Relaxed structures from a DFT study of Si on Ga's site near the interface of amorphous Al2O3 on amorphous InGaZnO4

They can include metastable forms and reference structures, such as a clean host or a free molecule. Learned potentials proposed many of the starting structures, and made any amorphous part.

A periodic cell (Al104Ga39In40O316SiZn40, charge +2, net moment 1 μB), relaxed in HSE06:
540
Lattice="11 11 0 -11 11 0 0 0 25.6374" pbc="T T T"
Si -2.748 14.806 0.013
O -3.438 9.32 0.241
O 7.577 9.459 0.208
O 0.265 9.851 0.246
O 0.266 20.88 0.194
Ga -2.671 3.71 0.275
In 2.599 3.915 0.476
In 2.631 14.942 0.509
Zn 6.869 11.208 0.629
Zn 3.496 11.537 0.644
O -5.309 7.155 0.664
O 5.734 7.178 0.656
Zn -7.429 11.497 0.739
Zn -4.486 10.675 0.935
O -2.007 5.287 1.034
O -2.117 16.159 1.023
In -1.595 20.063 1.033
In -0.026 6.079 1.134
In -7.418 7.518 1.101
In 3.597 7.493 1.05
O 1.409 7.659 1.096
In -1.581 9.001 1.078
O -5.175 14.2 1.137
Ga -5.308 16.297 1.097
Ga 5.682 16.277 1.101
O 1.391 18.681 1.097
O 5.768 14.206 1.173
In 0.001 17.116 1.154
O 3.846 5.375 1.254
O 3.824 16.392 1.34
O -2.065 14.098 1.391
O -1.909 2.651 1.605
Zn 0.003 2.836 1.601
O -7.687 9.71 1.599
O 3.334 9.798 1.562
O -7.941 13.196 1.646
O 2.924 13.182 1.635
Zn -0.018 13.843 1.592
O 0.395 0.903 1.71
O 0.113 11.941 1.655
Zn -9.56 9.625 1.812
Zn 1.47 9.556 1.82
O 0.93 4.423 2.166
O -5.644 11.302 2.238
O 0.771 15.447 2.234
O 5.803 11.274 2.311
O -1.32 7.442 2.518
O 8.82 10.501 2.497
Ga -5.222 13.061 2.529
O -1.339 18.422 2.465
O -2.216 10.372 2.612
Ga 5.833 13.092 2.569
O -4.605 5.546 2.875
Zn -2.56 5.731 2.884
O -4.625 16.542 2.866
Zn -2.608 16.832 2.998
O -6.666 7.681 3.126
O 4.298 7.69 3.055
Ga -0.661 11.205 3.128
Ga 10.374 11.258 3.086
In 4.28 9.87 3.441
Ga -8.139 12.981 3.447
Zn -2.129 2.837 3.518
O 0.427 9.671 3.481
In -6.761 9.846 3.532
Ga 2.855 13.005 3.454
Zn -2.194 13.822 3.52
O 0.39 20.665 3.473
O -3.745 12.783 3.555
O 1.112 6.674 3.661
O 1.089 17.683 3.695
O 7.184 13.024 3.803
Ga 1.384 4.833 3.938
Ga -0.23 7.893 3.943
O -6.358 13.609 3.904
O 4.604 13.646 3.865
Ga -0.251 18.914 3.922
Zn -5.975 15.631 4.02
Zn 4.986 15.684 4.01
Ga 1.284 15.832 4.014
In 7.388 10.894 4.138
O -8.148 11.309 4.142
O 2.893 11.314 4.106
O -1.762 15.518 4.21
O -1.729 4.543 4.254
Zn 2.904 7.089 4.269
In 6.004 7.325 4.277
In -4.932 7.362 4.328
O -4.885 9.438 4.327
Zn 2.916 18.064 4.31
O 1.668 2.979 4.37
O 6.031 9.375 4.396
In -3.42 10.877 4.414
O -0.933 12.509 4.358
O 1.635 13.967 4.383
O -0.872 1.43 4.478
O 3.239 5.152 4.56
O 3.175 16.13 4.577
O -3.097 17.884 4.95
Zn -9.432 10.116 5.043
Zn 1.621 10.115 5.022
O -3.092 6.943 5.111
O 3.014 8.794 5.138
O -8.032 8.802 5.152
O 8.754 10.068 5.513
Ga 5.683 13.386 5.513
O -4.767 15.099 5.491
O 6.156 15.184 5.537
Ga -5.379 13.357 5.59
Zn 0.088 13.71 5.649
Zn 0.118 2.939 5.667
O -0.325 8.06 5.724
O -0.388 19.073 5.709
O 0.847 4.881 5.837
O -2.111 10.163 5.857
O 6.565 11.863 5.934
O 0.782 15.851 5.902
In -2.762 15.994 5.944
In -2.761 5.008 5.964
O -4.384 11.918 6.023
O -5.972 6.831 6.112
O 5.107 6.784 6.121
In 2.754 4.026 6.369
In 2.73 14.976 6.365
In 9.762 11.537 6.512
In -2.353 19.222 6.549
O -6.94 13.29 6.59
O 4.109 13.275 6.569
Zn 0.297 6.487 6.717
In -2.261 8.212 6.703
O -10.183 10.717 6.741
Zn 0.275 17.523 6.718
O 0.964 10.662 6.773
In 3.936 8.256 6.937
O -1.299 2.596 7.024
In -7.124 8.291 6.969
Zn -8.325 11.904 7.135
Zn 2.76 11.864 7.099
O -1.286 13.476 7.125
O 1.454 2.539 7.2
In -1.074 11.361 7.185
O 1.456 13.464 7.179
O 4.195 10.343 7.318
O -6.832 10.383 7.331
O -1.638 17.307 7.341
O -1.565 6.244 7.387
Zn -5.363 16.388 7.438
Zn 5.604 16.375 7.376
O 1.83 7.569 7.59
O 1.708 18.687 7.629
In 6.37 10.807 7.671
O -3.583 4.434 7.792
O -3.973 8.806 7.831
O 7.042 8.788 7.778
In -4.611 10.826 7.78
O -3.573 15.444 7.782
Ga 0.924 9.165 7.883
O 3.977 4.486 7.978
O 3.954 15.457 7.973
Ga 0.807 20.302 7.957
O 8.424 11.411 8.168
O -0.813 8.927 8.462
In 8.069 13.554 8.511
Ga 4.392 13.692 8.541
O -2.651 11.387 8.559
O -4.978 12.921 8.637
In -2.965 13.578 8.557
Ga -6.66 13.719 8.562
O 6.064 12.876 8.651
O -0.876 20.062 8.687
In 0.223 3.029 8.826
In 0.225 14.043 8.785
Zn -2.44 5.497 9.026
O 4.231 8.284 9.038
Zn -2.476 16.57 9.002
O -6.814 8.315 9.062
O 3.328 12.125 9.094
O -7.712 12.176 9.106
Ga -7.134 10.213 9.223
Ga 3.901 10.173 9.216
O -5.116 6.097 9.267
O 5.939 6.083 9.322
O 1.993 9.701 9.35
O -0.115 11.986 9.325
O -9.035 9.77 9.372
O -0.057 1.096 9.54
O -1.578 3.781 9.647
Zn 2.272 7.533 9.582
In 6.316 8.136 9.641
O -1.554 14.861 9.624
Zn 2.242 18.579 9.595
In -4.707 8.12 9.658
O 5.716 10.359 9.805
O -5.365 10.427 9.874
O 1.646 3.932 10.016
In 9.35 10.932 10.018
Zn 1.621 11.495 10.006
O 1.61 14.907 10.023
Ga -1.025 7.961 10.073
Zn -9.358 11.523 10.14
O -2.675 7.073 10.203
O -2.683 18.102 10.24
Ga -1.01 18.937 10.209
Ga 4.711 5.286 10.422
O 0.465 6.956 10.389
O -6.51 14.429 10.385
O 4.473 14.422 10.356
Ga 4.685 16.277 10.365
O 0.478 17.939 10.437
In -1.662 11.256 10.548
Zn 6.122 12.235 10.556
Zn -4.995 12.371 10.562
O 8.07 12.509 10.598
O -3.069 12.806 10.709
O 3.227 6.416 10.793
O 3.191 17.393 10.784
Ga 2.826 3.055 11.205
Ga 2.827 14.02 11.165
O -1.267 9.376 11.294
O -1.254 20.401 11.365
In 1.155 5.348 11.609
O 2.082 12.411 11.602
O -8.843 12.44 11.702
In -1.854 14.133 11.708
In 1.206 16.356 11.651
In -1.821 2.842 11.751
O -7.604 9.331 11.838
O 3.417 9.365 11.842
O -5.573 5.913 12.022
Zn -3.446 6.277 11.96
Ga -6.778 7.5 11.985
Ga 4.238 7.518 12.005
O -5.094 8.456 11.954
O 5.925 8.463 11.998
Zn -3.504 17.408 12.012
O 5.428 5.929 12.072
O 5.236 12.225 12.241
O -0.058 3.682 12.268
Zn -5.976 10.318 12.342
O -5.779 12.218 12.28
O -0.053 14.727 12.315
O -2.884 4.529 12.405
Zn 5.019 10.33 12.423
O 2.816 4.285 12.533
O -0.912 12.045 12.485
O 2.811 15.207 12.543
O -2.905 15.685 12.489
O -0.886 1.08 12.803
Ga 0.893 12.252 12.967
Ga 0.935 1.285 13.05
Ga -1.199 8.901 13.094
O -2.698 7.751 13.219
Ga -1.191 19.999 13.185
Ga -8.699 9.106 13.325
Ga 2.29 9.118 13.308
O -2.681 18.809 13.284
O 0.548 8.278 13.414
Zn 4.34 15.881 13.429
Zn 4.338 4.884 13.473
O 3.253 7.377 13.524
O 3.263 18.343 13.522
O 0.549 19.303 13.466
O 0.564 5.623 13.645
Ga -5.035 13.03 13.701
Ga 5.934 13.047 13.691
O 0.596 16.646 13.69
Ga -4.313 8.432 13.766
Ga 6.702 8.474 13.823
O -3.174 13.219 13.781
O 7.784 13.192 13.778
O -9.421 10.77 13.871
O 1.504 10.759 13.859
O -5.124 14.827 14.039
O 5.873 14.851 14.033
Al 0.063 3.998 14.056
Al -3.242 4.061 14.066
O -4.725 10.187 14.061
O 6.248 10.219 14.094
Al 0.055 15.029 14.115
Al -3.271 15.108 14.11
O 1.009 2.533 14.346
O 0.82 13.421 14.339
O -1.486 9.984 14.553
Al 0.652 6.99 14.651
O 9.515 9.97 14.697
Al 0.651 18.02 14.705
In -1.696 12.095 14.778
In 9.306 12.089 14.814
O -1.551 3.806 14.852
O -1.584 14.854 14.875
O -3.516 5.577 15.051
O -7.858 9.243 15.101
O 3.094 9.262 15.096
O -3.548 16.619 15.088
O -5.255 7.598 15.219
Al -7.34 7.514 15.33
Al 3.632 7.538 15.334
O 5.732 7.642 15.252
O 4.128 5.728 15.355
O -5.65 12.456 15.386
O 5.305 12.47 15.372
O 4.128 16.694 15.354
O -0.802 7.267 15.589
Al -9.012 10.481 15.593
Al 1.915 10.459 15.605
Al -4.8 10.925 15.662
Al 6.18 10.965 15.693
O -0.767 18.28 15.706
O 3.094 3.429 15.83
Al -5.165 5.679 15.811
O 1.972 6.792 15.752
O 3.055 14.392 15.8
O 1.995 17.786 15.784
Al -5.184 16.748 15.865
Al -1.174 9.001 16.031
O 0.674 15.258 16.032
Al 1.432 2.542 16.086
O 0.686 4.283 16.101
Al 2.459 5.07 16.095
Al -2.351 6.507 16.056
Al 1.384 13.515 16.068
Al 2.459 16.046 16.08
Al -2.352 17.539 16.065
O -3.163 11.332 16.214
O 7.811 11.362 16.24
Al -1.141 20.025 16.2
O -2.811 8.27 16.347
O -8.714 12.019 16.304
O 2.218 11.999 16.297
O 0.549 20.706 16.338
O 8.177 8.274 16.375
O 0.461 9.68 16.356
Al -6.375 13.791 16.393
Al 4.588 13.775 16.405
O -0.444 1.891 16.485
O -0.511 12.881 16.488
Al -1.153 3.597 16.671
Al -1.207 14.583 16.674
O -5.439 9.752 16.796
O 5.53 9.785 16.816
O -5.251 15.142 16.781
O 5.746 15.107 16.783
Al -4.481 8.21 16.929
Al 6.508 8.253 16.949
O -2.044 5.171 17.207
O -2.065 16.174 17.206
O -7.017 7.679 17.302
O 3.958 7.694 17.293
O -2.938 13.839 17.271
O 8.097 13.847 17.252
O -4.325 6.389 17.358
O -4.362 17.422 17.4
Al -3.709 4.357 17.614
Al -3.725 15.367 17.628
O -8.198 10.217 17.739
O 2.726 10.184 17.709
Al -3.099 12.168 17.767
Al 7.901 12.198 17.788
O 2.536 5.233 17.863
Al -6.768 9.32 17.861
Al 4.185 9.337 17.855
O 4.275 12.944 17.917
O -6.66 12.976 17.917
O 2.508 16.197 17.86
O 1.524 13.582 18.046
Al 1.065 20.647 18.027
O 1.573 2.593 18.06
Al 0.99 9.584 18.064
Al -8.307 12.093 18.13
Al 2.621 12.057 18.134
Al 2.749 6.893 18.343
Al 2.72 17.882 18.291
O -0.841 20.157 18.389
O -0.647 3.532 18.498
O -0.804 9.085 18.541
O -0.665 14.547 18.485
O 1.379 18.995 18.485
Al -0.089 1.806 18.615
Al 1.174 4.319 18.638
O 1.39 7.962 18.581
Al -0.126 12.791 18.623
O -4.272 8.491 18.72
O 6.73 8.531 18.729
O -4.502 11.536 18.655
O 6.486 11.583 18.661
O 9.337 11.848 18.747
Al 1.147 15.297 18.661
O -10.114 11.218 18.832
O 0.85 11.199 18.82
O -1.69 11.818 18.758
O 0.14 5.759 18.916
O 0.154 16.792 18.914
Al -1.537 16.102 19.149
Al -3.78 17.829 19.149
Al -0.294 18.51 19.138
Al -1.523 5.06 19.208
Al -3.788 6.779 19.151
O -3.545 4.769 19.33
O -2.049 6.841 19.347
Al -0.291 7.447 19.288
O -3.51 15.804 19.33
O -2.03 17.899 19.255
Al -5.841 12.547 19.451
Al 5.097 12.541 19.462
O 4.55 9.38 19.639
Al -1.503 10.294 19.629
Al 9.494 10.324 19.61
O -6.421 9.38 19.662
Al -4.598 9.979 19.794
Al 6.38 10.011 19.791
O 3.516 6.742 19.936
O -7.58 11.936 19.88
O 3.322 11.914 19.885
O 3.43 17.747 19.92
O 1.932 4.244 20.335
O 0.489 1.928 20.438
O -5.058 6.41 20.36
O 6.011 6.439 20.404
O 0.41 12.893 20.42
O 5.947 13.839 20.45
O -4.965 13.867 20.411
O 1.813 15.211 20.383
O -2.984 10.13 20.5
O 8.01 10.194 20.483
Al -6.172 7.77 20.736
Al 4.87 7.802 20.734
Al -10.021 11.217 20.711
Al 0.963 11.189 20.704
Al 6.14 15.643 20.779
Al -4.764 15.681 20.805
O -1.216 4.69 20.932
O -8.883 9.809 20.855
O 2.077 9.762 20.864
Al -7.211 10.53 20.931
Al 3.747 10.508 20.939
O -5.339 11.412 20.923
O 5.557 11.389 20.881
O -1.216 15.798 20.871
O 0.109 18.684 20.86
Al 3.003 5.476 21.048
O 0.126 7.465 21.015
Al 2.892 16.476 21.025
O -0.545 21.389 21.049
O -0.552 10.329 21.066
Al 1.352 3 21.46
O -4.824 8.815 21.499
O 6.2 8.842 21.461
Al 1.153 13.991 21.508
Al -0.056 17.036 21.574
O 4.432 4.578 21.657
Al -4.364 12.784 21.734
O 4.326 15.612 21.655
Al 1.67 19.222 21.732
Al 0.091 5.753 21.791
Al 1.691 8.155 21.767
Al 6.568 12.697 21.807
O -7.415 8.172 22.012
O 3.636 8.222 22.012
O 1.694 17.282 22.048
O 1.861 6.268 22.134
Al -3.36 9.55 22.112
Al 7.598 9.668 22.118
O 8.242 13.343 22.232
O -3.813 4.838 22.284
O -2.687 13.315 22.29
O -3.707 15.816 22.316
Al -2.12 4.178 22.369
Al -1.922 15.17 22.403
O -9.983 11.461 22.538
O 0.962 11.456 22.524
O -8.268 13.432 22.495
O 0.484 3.963 22.617
O 2.573 13.524 22.562
O -7.095 10.918 22.747
O 0.031 14.68 22.659
Al -0.377 10.171 22.841
O 3.833 10.98 22.752
Al -0.391 21.257 22.846
Al -6.817 14.345 22.903
Al 4.089 14.377 22.905
O -1.148 17.103 22.944
O -1.918 8.986 22.956
O 9.061 9.132 22.978
O 6.981 11.137 23.007
O -1.175 5.88 23.083
O -3.847 11.072 23.11
O -5.37 13.32 23.11
O 5.567 13.417 23.111
O 0.791 8.825 23.274
Al -8.507 11.831 23.309
Al 2.412 11.873 23.31
O 0.748 19.842 23.252
O 5.126 6.447 23.639
Al -6.851 7.917 23.636
Al 4.18 7.883 23.628
Al -4.409 5.696 23.707
O -5.91 6.487 23.664
Al -5.59 10.824 23.687
Al 5.327 10.843 23.711
Al -4.315 16.767 23.685
Al -1.681 18.527 23.732
Al -1.686 7.393 23.754
Al -2.562 12.301 23.757
Al 8.675 12.693 23.843
O -1.674 3.503 24.176
O -3.377 7.078 24.177
O -5.609 9.126 24.24
O 5.364 9.135 24.236
O -1.093 11.387 24.157
O 9.994 11.527 24.157
O -3.359 18.182 24.192
Al 0.115 3.894 24.3
Al 0.055 14.89 24.366
O -1.742 14.997 24.356
O -6.882 14.438 24.67
O 4.047 14.49 24.675
O 2.855 8.009 24.752
O 2.836 19.035 24.761
Al 1.06 8.349 25.001
O -8.808 11.506 24.975
O 2.067 11.54 24.963
Al -5.29 13.553 25.033
Al 5.704 13.658 25.007
Al 1.055 19.378 24.99
O -4.318 4.559 25.101
Al -4.459 8.09 25.128
O -3.401 13.261 25.052
O 1.025 5.085 25.203
O -0.716 7.617 25.221
Al 6.56 8.207 25.169
O -5.686 11.744 25.216
O 5.16 11.818 25.204
O 7.487 12.948 25.167
O -4.159 15.682 25.17
O 1.039 16.042 25.233
O -0.731 18.615 25.24
O 0.595 2.533 25.312
O 0.383 13.487 25.315
Al 0.456 0.713 25.47
Al 0.331 11.676 25.462
